crystal	space group	functional	average interband ε₂ between 800 and 2500 nm
MnAlO4	I41md	r2SCAN+U	6.1
AuRhZn2	P4/mmm	DFT-r2SCAN	32
Al3YZr5	P63/mcm	DFT-r2SCAN	24
NTi2Zn	Cmcm	DFT-r2SCAN	34